First-principles data

PBEsol gives Ti₂FeNi₉ [P4/mmm] a bulk modulus of 218 GPa.

SevenNet-0 (machine-learned potential) gives La₄AgSe₇ [C2/m] a bulk modulus of 51 GPa.

HSE06 gives La₂AlO₂ [I4/mmm] a bulk modulus of 49 GPa.

PET-MAD-S 1.6 (machine-learned potential) gives Ti₈Pb [I4/mmm] a bulk modulus of 97 GPa.

r²SCAN predicts that ZnIn₂Se₄ [P-42m] has a bulk modulus of 41 GPa.

SevenNet-l3i5 (machine-learned potential) gives Cu₇Au₂ [P-31m] a bulk modulus of 159 GPa.

PBEsol gives Zr2RuGe2 [P4/mbm] a bulk modulus of 169 GPa.

PET-OMat-S (machine-learned potential) gives PrScSb [I4/mmm] a bulk modulus of 63 GPa.

r²SCAN predicts that B₄P₃Sb [Amm2] has a bulk modulus of 147 GPa.

r²SCAN predicts that Pd₂GaPb₃ [Fmm2] has a bulk modulus of 73 GPa.

PET-MAD-S 1.6+D3(BJ) (machine-learned potential) predicts that HfSn₂S₄Se₂ [C2/m] has a bulk modulus of 32 GPa.

vdW-DF3-opt1 predicts that PdAl₂ [Fm-3m] has a bulk modulus of 116 GPa.